TiTaO4 (P2/c)
functional: r²SCAN+rVV10
net magnetization: 0.17 Bohr magnetons per atom

MnBiS2Cl (Pnma), (010) surface, 7.7 Å film
functional: LDA
remark: not the ground state
net magnetization: 1.00 Bohr magnetons per atom

Co2PdNi4 (R3m), (11-20) surface, 6.3 Å film
functional: r²SCAN
net magnetization: 1.03 Bohr magnetons per atom

MnFeAs (F-43m), (110) surface, 7.7 Å film
functional: GGA-PBEsol
remark: doubtful
net magnetization: 0.63 Bohr magnetons per atom

CsVS2 (C2/c)
functional: r²SCAN
net magnetization: 0.00 Bohr magnetons per atom

KMoPO5Cl (P4/nmm)
functional: r²SCAN
net magnetization: 0.11 Bohr magnetons per atom

MnFe2Co, (11-20) thin film, ~7 Å thick, outermost Mn replaced by Ni
functional: r²SCAN
net magnetization: 2.37 Bohr magnetons per atom

RuCoGa2 (Fm-3m), (110) surface plane, film thickness 4.1 Å
functional: HSE12s
net magnetization: 0.70 Bohr magnetons per atom

SrFeB (P4/nmm), (100) surface plane, film thickness 7.4 Å
functional: HSEsol
net magnetization: 0.77 Bohr magnetons per atom

SrMnRhGe2, (100) thin film, with a thickness of about 8 Å
functional: GGA-PBEsol
net magnetization: 0.60 Bohr magnetons per atom

CrIr4, (110) thin film, approximately 8 Å thick, {210} in cubic notation, with nickel replacing the outermost iridium
functional: LDA
net magnetization: 0.02 Bohr magnetons per atom

CoCrAs2 (Pmn21), (100) surface, 3.5 Å film
functional: HSE06
net magnetization: 1.25 Bohr magnetons per atom